Calculations on orthorhombic perovskite rubidium niobate with DFT (r2SCAN) (remark: without LO-TO splitting) yield an ω$_{max}$(Γ) of 641 cm⁻¹. With DFT (r2SCAN), we obtain for SrSn2Sb2 (R-3m) a density of 5.75 g cm⁻³, a signed distance to the hull of all other phases (positive above) of 2 meV atom⁻¹ and a density of states at the Fermi level of 0.03 per eV per atom. Calculations on CuGaCOCl$_{4}$ (P-1) with the Bethe-Salpeter equation (on r²SCAN's bands) yield a Bethe-Salpeter binding energy E$_{b}$ of the first singlet exciton of 2.903 eV, a singlet–triplet exchange splitting of the lowest exciton of 474.3 meV, an oscillator strength of the first bright exciton along its strongest polarization direction of 1.0 per nm³, a first bright exciton's total oscillator strength of 0.34 per nm³, a splitting between the lowest singlet and the first non-dark singlet of 0.000 meV and a first bright exciton energy above S$_{1}$ of 0.000 meV. With strained cells' stresses (r²SCAN), we obtain for HgAs$_{2}$ (P4$_{3}$2$_{1}$2) an AMSET input longitudinal modulus of 41 GPa. Calculations on oxygen difluoride (Aea2) with r²SCAN0 yield a ΔH$_{f}$ of 0.08 eV atom⁻¹. With DFT (r2SCAN), we obtain for MgNi4P3 (P4/mmm) a clean-limit London penetration depth (r2SCAN, with any spin-orbit correction) of 48 nm, a r2SCAN superconducting coherence length in the clean limit, including any spin-orbit correction of 1544 nm, a λ$_{ep}$⟨(ħω)²⟩ in r²SCAN, including any correction for spin–orbit coupling of 263 meV² and an Allen–Dynes logarithmic average frequency of 19.7 meV. Calculations on KNb$_{2}$O$_{4}$F$_{2}$ (P3$_{2}$21) with DFT (r2SCAN) yield a calculated energy gap of 0.00 eV. With Boltzmann equation in r²SCAN, we obtain for LiBe$_{2}$GaTe$_{4}$ (I-42m) (temperature: 300) an average lattice thermal conductivity at 300 K (r2SCAN) of 13.7 W/(m K), a κ$_{lat}$ along the lowest-conductivity axis (T = 300 K, BTE, r²SCAN) of 13.42 W/(m K), a κ$_{L}$ anisotropy (max/min) at 300 K from the r²SCAN phonon BTE of 1.07, a mean relative phonon linewidth at 300 K (BTE, r2SCAN) of 0.80 % and a fractional contribution of intermode tunnelling to κ$_{ph}$ at T = 300 K from the phonon Boltzmann equation in r2SCAN of 0.49 %.